First-principles data

With r2SCAN+rVV10, we obtain for ordered TaMoSe3.5Te0.5 in P3m1, trigonal a density of states within about 0.4 eV of the Fermi level of 0.348 states/eV per atom.

With PET-OMat-S (machine-learned potential), we obtain for CSi7 in P-4m2 a bulk modulus of 101 GPa.

With SevenNet-l3i5 (machine-learned potential), we obtain for In5NAs4 in Cm a shear modulus (Hill average) of 22.53 GPa and a Young's modulus (Hill average) of 58.87 GPa.

With DFT-PBE, we obtain for InCo2Tb2 in P4/mbm, tetragonal a volume of 20 Å³/atom.

With DFT (LDA), we obtain for Zn3Cr2Li3 in P4mm, tetragonal (+1% biaxial strain in the (001) plane) a density of states within about 0.2 eV of the Fermi level of 0.533 states/eV per atom, a spin polarisation near the Fermi level of -17.57 % and a largest spin moment on one atom of 3.788 μB.

Calculations on a sheet of ordered In0.5Ga0.5Te with DFT-PBE yield a mean in-plane Young's modulus of the sheet of 44.69 N/m.

With PET-MAD-S 1.6 (machine-learned potential), we obtain for SnPbSSe in R3m, rhombohedral (+1.6% biaxial strain in the (0001) plane) a volume of 27 Å³/atom.

With WC, we obtain for InGaPSb in P3m1 (+1.6% biaxial strain in the (0001) plane, other dimensions held) a density of states within about 0.2 eV of the Fermi level of 0.160 states/eV per atom and a mean Fermi velocity of 3.358 10⁵ m/s.

With DFT-PBEsol, we obtain for ordered Mg0.5Zn0.5O in Cm, monoclinic (-1% biaxial strain in the (010) plane) an electron effective mass of 0.27 m_e.

With MACE-MPA-0 (machine-learned potential), we obtain for Pd2RhIr in C2/m, monoclinic a lowest optical phonon at the zone centre (negative if imaginary) of 98.93 cm⁻¹.

With GFN1-xTB (tight binding), we obtain for SnSi4C5 in P3m1 an electron effective mass of 0.67 m_e.

Calculations on WNbS2Se2 in P-6m2, hexagonal with optB88-vdW yield a density of states within about 0.2 eV of the Fermi level of 0.520 states/eV per atom.

With DFT (r2SCAN), we obtain for AlCuAg in Imm2, orthorhombic (+1% uniaxial strain along [001]) a density of states within about 0.2 eV of the Fermi level of 0.218 states/eV per atom and a mean Fermi velocity of 11.48 10⁵ m/s.

With DFT-PBEsol, we obtain for NaCs2Cl3 in P-3m1, trigonal a volume of 34 Å³/atom.

With PET-OMat-S (machine-learned potential), we obtain for FeInO3 in Pm-3m, cubic a bulk modulus of 135 GPa.

With r2SCAN+rVV10, we obtain for Na2Cu2MoO6 in C2 a magnetic moment of 0.0 μB/atom.